tetragonal Ag1 Pd5 V2 (I4/mmm) was studied in WC (remark: not the ground state), where its calculated band gap equals 0.00 eV. monoclinic Al2 Ir1 (C2/m) was studied in LDA, where its calculated band gap equals 0.00 eV.